At the r²SCAN level, an H on metal at interstitial H (charge -1) in amorphous mixed oxide of indium, gallium and zinc in the atomic proportions 1:3:6 (remark: such values missed their lab check, which had only other elements; a learned potential made the glass; some sites include a lasting rearrangement of the glass; most sites probably have a lower form) shows a mean magnitude of the nuclear quadrupole coupling constant C_Q of ²H over the 14 sites bonded to 2 Zn of 0.055 MHz.
At the binary-encounter-Bethe (BEB) theory on Hartree-Fock orbitals with an ωB97M-V threshold level, gaseous SbH(iPr)2 (name: hydridodiisopropylantimony) (remark: not checked against measurements) shows a total ionization cross section at an incident electron energy of 10 eV of 0.552 Å², a total ionization cross section at an incident electron energy of 12 eV of 1.50 Å², a total ionization cross section at an incident electron energy of 15 eV of 3.52 Å², a total ionization cross section at an incident electron energy of 20 eV of 8.31 Å², a total ionization cross section at an incident electron energy of 30 eV of 15.2 Å² and a total ionization cross section at an incident electron energy of 50 eV of 20.4 Å².